Cu(100), with half a layer of Cl in fourfold hollows (c(2×2)), recoil ejection of CuCl from the surface, kick along the outward normal to the group CuCl as a whole with ligands that it shared with its neighbours, which has 8 Cu-Cu, 1 Cu-Cl and 3 Cl-Cu bonds to the surface and whose Cu lies 1.66 Å below the highest atom, 1.01 nm² cell at 0 K
functional: RPBE on r2SCAN geometries
remark: the same calculation in r2SCAN missed its lab check on differences between elements' cohesive energies
energy cost of removing a neutral CuCl group with both fragment and surface held rigid: 2.75 eV

clean (10-10) surface of AlN, recoil ejection of Al from the surface, kick 25° from the outward normal at a random open azimuth to the Al atom, which has 3 Al-N bonds to the surface and lies 0.21 Å below the highest atom, 0.93 nm² cell at 0 K
functional: r²SCAN
remark: not checked against measurements
frozen-geometry removal energy E_rem of neutral Al: 11.73 eV

Ge(110), with one H on each top Ge atom, recoil ejection of H from the surface, kick along the outward normal to the H atom, which has 1 H-Ge bond to the surface and is outermost, 1.36 nm² cell at 0 K
functional: r2SCAN+rVV10 on r2SCAN geometries
remark: the same calculation in r2SCAN missed its lab check on differences between elements' cohesive energies
frozen-geometry removal energy E_rem of neutral H: 3.16 eV

initially bare Si(100), with buckled dimers (p(2×2)), then modified (added HBr: 0.8 per nm²), recoil ejection of SiH from the surface, kick along the outward normal to the group SiH as a whole, which has 3 Si-Si bonds to the surface and whose Si lies 2.02 Å below the highest atom, 1.18 nm² cell at 0 K
functional: r2SCAN+rVV10 on r2SCAN geometries
remark: the same calculation in r2SCAN missed its lab check on differences between elements' cohesive energies
energy cost of removing a neutral SiH group with both fragment and surface held rigid: 6.88 eV

Si0.5Ge0.5(100)-(2 × 1) with singly H-capped dimer atoms and 6.5 × 10¹⁴ cm⁻² of H replaced by Cl, recoil ejection of GeCl from the surface, kick along the outward normal to the group GeCl as a whole, which has 2 Ge-Ge and 1 Ge-Si bonds to the surface and whose Ge lies 2.05 Å below the highest atom, 1.22 nm² cell at 0 K
functional: HSE06 on r2SCAN geometries
remark: not checked against measurements
energy cost of removing a neutral GeCl group with both fragment and surface held rigid: 5.11 eV

rearranged form of fluorinated wurtzite ZnO(10-10), with F, recoil ejection of O from the surface, kick 25° from the outward normal at a random open azimuth to the O atom, which has 3 O-Zn bonds to the surface and lies 1.73 Å below the highest atom, 1.34 nm² cell at 0 K
functional: r²SCAN
remark: not checked against measurements
frozen-geometry removal energy E_rem of neutral O: 6.69 eV

β-Si3N4(0001) surface with NH2 and NH densities of 6.0 and 6.0 nm⁻², then with 0.7 nm⁻² of HCl added, recoil ejection of Si(NH3) from the surface, kick along the outward normal to the group Si(NH3) as a whole, which has 3 Si-N bonds to the surface and whose Si lies 2.70 Å below the highest atom, 1.50 nm² cell at 0 K
functional: r²SCAN
remark: not checked against measurements
energy cost of removing a neutral Si(NH3) group with both fragment and surface held rigid: 15.79 eV

OH-bearing amorphous SiO2 in reconstructed form, with HF added at 4.1 per nm², recoil ejection of SiF2(OH) from the surface, kick along the outward normal to the group SiF2(OH) as a whole, which has 1 Si-O bond to the surface and whose Si lies 2.76 Å below the highest atom, 1.45 nm² cell at 0 K
functional: r²SCAN
remark: not checked against measurements; a learned potential made the glass
energy cost of removing a neutral SiF2(OH) group with both fragment and surface held rigid: 7.25 eV

hydroxylated monoclinic ZrO2(-111), with 2.3 terminal OH, 2.3 bridging OH and 2.3 H2O per nm², recoil ejection of H2O from the surface, kick along the outward normal to the group H2O as a whole, which has 1 O-Zr bond to the surface and whose O lies 0.23 Å below the highest atom, 1.33 nm² cell at 0 K
functional: RPBE on r2SCAN geometries
remark: not checked against measurements
energy cost of removing a neutral H2O group with both fragment and surface held rigid: 0.96 eV

amorphous HfO2 with 6.7 OH per nm², then with OH replaced by Cl at 3.3 per nm², recoil ejection of HfCl2 from the surface, kick along the outward normal to the group HfCl2 as a whole with ligands that it shared with its neighbours, which has 5 Hf-O and 2 Cl-Hf bonds to the surface and whose Hf lies 3.39 Å below the highest atom, 1.19 nm² cell at 0 K
functional: r2SCAN+rVV10 on r2SCAN geometries
remark: not checked against measurements; a learned potential made the glass
energy cost of removing a neutral HfCl2 group with both fragment and surface held rigid: 21.04 eV

F-modified MgO(100) (O → 2 F, 11.4 per nm²), initially bare, recoil ejection of Mg from the surface, kick along the outward normal to the Mg atom, which has 5 Mg-F bonds to the surface and lies 0.45 Å below the highest atom, 1.41 nm² cell at 0 K
functional: r2SCAN+rVV10 on r2SCAN geometries
remark: not checked against measurements
frozen-geometry removal energy E_rem of neutral Mg: 14.05 eV

OH-bearing amorphous InGaZnO4 in reconstructed form, with HCl added at 5.2 per nm², recoil ejection of H2O from the surface, kick along the outward normal to the group H2O as a whole, which has no covalent bonds to the surface and whose O lies 1.08 Å below the highest atom, 1.16 nm² cell at 0 K
functional: RPBE on r2SCAN geometries
remark: not checked against measurements; a learned potential made the glass
energy cost of removing a neutral H2O group with both fragment and surface held rigid: 0.72 eV

GaN(0001) covered with ¾ F per top-layer Ga, recoil ejection of N from the surface, kick along the outward normal to the N atom, which has 4 N-Ga bonds to the surface and lies 2.34 Å below the highest atom, 1.05 nm² cell at 0 K
functional: RPBE on r2SCAN geometries
remark: not checked against measurements
frozen-geometry removal energy E_rem of neutral N: 7.98 eV

pristine Mo(110) after an uptake of 3.6 N atoms nm⁻², recoil ejection of N from the surface, kick along the outward normal to the N atom, which has 3 N-Mo bonds to the surface and is outermost, 0.84 nm² cell at 0 K
functional: PBEsol on r2SCAN geometries
remark: the same calculation in r2SCAN missed its lab check on differences between elements' cohesive energies
frozen-geometry removal energy E_rem of neutral N: 7.67 eV

pristine Al(111) after an uptake of 14.5 F atoms nm⁻², recoil ejection of F from the surface, kick along the outward normal to the F atom, which has 1 F-Al bond to the surface and is outermost, 0.83 nm² cell at 0 K
functional: RPBE on r2SCAN geometries
remark: the same calculation in r2SCAN missed its lab check on differences between elements' cohesive energies
frozen-geometry removal energy E_rem of neutral F: 6.75 eV

initially bare diamond(100), with symmetric dimers (2×1), then modified (added F: 4.0 per nm²), recoil ejection of F from the surface, kick along the outward normal to the F atom, which has 1 F-C bond to the surface and is outermost, 1.01 nm² cell at 0 K
functional: r2SCAN+rVV10 on r2SCAN geometries
remark: the same calculation in r2SCAN missed its lab check on differences between elements' cohesive energies
frozen-geometry removal energy E_rem of neutral F: 5.12 eV

monolayer MoS2 with an areal density of 8.6 nm⁻² of O substituted on the S sublattice, recoil ejection of MoO from the surface, kick along the outward normal to the group MoO as a whole with ligands that it shared with its neighbours, which has 3 Mo-S, 2 Mo-O and 2 O-Mo bonds to the surface and whose Mo lies 1.63 Å below the highest atom, 1.40 nm² cell at 0 K
functional: r2SCAN+rVV10 on r2SCAN geometries
remark: not checked against measurements
energy cost of removing a neutral MoO group with both fragment and surface held rigid: 14.83 eV

fluorinated rutile SnO2(110), with 4.7 terminal F and 4.7 bridging F per nm², recoil ejection of F from the surface, kick along the outward normal to the F atom, which has 1 F-Sn bond to the surface and is outermost, 1.29 nm² cell at 0 K
functional: PBEsol on r2SCAN geometries
remark: not checked against measurements; not converged with the k-mesh
frozen-geometry removal energy E_rem of neutral F: 4.27 eV

clean (100) surface of ZrN, recoil ejection of Zr from the surface, kick along the outward normal to the Zr atom, which has 5 Zr-N bonds to the surface and lies 0.14 Å below the highest atom, 0.84 nm² cell at 0 K
functional: RPBE on r2SCAN geometries
remark: not checked against measurements; the free atom's calculated spin isn't the real one's
frozen-geometry removal energy E_rem of neutral Zr: 9.18 eV

initially bare cubic TaN(100), then modified (N replaced by O: 2.6 per nm²), recoil ejection of O from the surface, kick along the outward normal to the O atom, which has 1 O-Ta bond to the surface and is outermost, 0.77 nm² cell at 0 K
functional: r²SCAN
remark: not checked against measurements
frozen-geometry removal energy E_rem of neutral O: 8.68 eV

clean (110) surface of In0.5Ga0.5As, recoil ejection of As from the surface, kick 25° from the outward normal at a random open azimuth to the As atom, which has 2 As-In and 1 As-Ga bonds to the surface and is outermost, 1.46 nm² cell at 0 K
functional: RPBE on r2SCAN geometries
remark: not checked against measurements
frozen-geometry removal energy E_rem of neutral As: 4.52 eV

bare β-Mo2N(001), recoil ejection of N from the surface, kick along the outward normal to the N atom, which has 5 N-Mo bonds to the surface and is outermost, 1.44 nm² cell at 0 K
functional: r2SCAN+rVV10 on r2SCAN geometries
remark: not checked against measurements
frozen-geometry removal energy E_rem of neutral N: 8.39 eV

bare anatase TiO2(001), recoil ejection of O from the surface, kick along the outward normal to the O atom, which has 3 O-Ti bonds to the surface and lies 0.92 Å below the highest atom, 1.28 nm² cell at 0 K
functional: PBEsol on r2SCAN geometries
remark: not checked against measurements
frozen-geometry removal energy E_rem of neutral O: 8.89 eV

bare bixbyite Y2O3(111), recoil ejection of O from the surface, kick 25° from the outward normal at a random open azimuth to the O atom, which has 3 O-Y bonds to the surface and is outermost, 1.94 nm² cell at 0 K
functional: RPBE on r2SCAN geometries
remark: not checked against measurements
frozen-geometry removal energy E_rem of neutral O: 9.03 eV